Calculated properties

We ran DFT (r2SCAN) on Mg2 N3 Nb1 (Ama2) and found that its shear modulus is 43 GPa and its modulus of elasticity is 113 GPa.